First-principles data

Q: What does r2SCAN+rVV10 give for the band of the antisymmetric deformation of CH3 bonded to Si (6 modes per cell) at the reacting site after the step O-H* + SiMe3(NMe2) → O-SiMe3* + HNMe2 on dried amorphous SiO2 surface exposing strained silicon atoms and bearing 1.4 free OH groups per square nanometer (in-plane cell area of 1.5 nm²) (remark: such values missed their lab check in r2SCAN+rVV10; one small patch, and a learned potential made the glass; the product may have lower forms)?
A: The harmonic wavenumber of the band's lowest mode is 1433 cm-1 and the harmonic wavenumber of the band's highest mode is 1460 cm-1.

Task: estimate the r2SCAN+rVV10 result for the band of the antisymmetric deformation of CH3 bonded to N (8 modes per cell) at the reacting site after the step Si-H* + HfCp(NMe2)3 → Si-Hf(C5H5)(NMe2)2* + HNMe2 on dimerized Si(100) slab (2×1 reconstruction, one terminal H per dimer atom) (in-plane cell area of 1.2 nm²) (remark: the product may have lower forms).
Answer: harmonic wavenumber of the band's lowest mode 1432 cm-1, harmonic wavenumber of the band's highest mode 1501 cm-1, harmonic wavenumber (as seen by a field normal to the surface) 1483 cm-1 and harmonic wavenumber (as seen by a field parallel to the surface) 1472 cm-1